Simulation summary

compound & system & theory & remark & log10(rate/s⁻¹) per free site from the gas at 1 Torr, 600 °C & log10(rate/s⁻¹) per free site from the gas at 1 Torr, 800 °C & log10(rate/s⁻¹) per free site from the gas at 1 Torr, 1000 °C & log10 k (s⁻¹) for barrier crossing from the adsorbed state, 400 °C & log10 k (s⁻¹) for barrier crossing from the adsorbed state, 600 °C & log10 k (s⁻¹) for barrier crossing from the adsorbed state, 800 °C \\
\hline
otherwise Cl-terminated Si(001)-(2×1) & reaction PH3(g) → PH2* + H* (dissociative adsorption) at the two atoms of one dimer (bare Si and bare Si), cell cross-section 2.36 nm² parallel to the surface & transition-state theory on RPBE//r²SCAN+rVV10 & r2SCAN+rVV10 missed its lab check on barriers & 2.9 & 2.8 & 2.8 & 8.3 & 9.3 & 9.9 \\